DFT results

When CsK3Au2Bi2 in Pm is calculated with PBEsol (remark: doubtful), the mean electronic relative permittivity is 9.099 and the long-wavelength refractive index (mean over directions) is 3.016.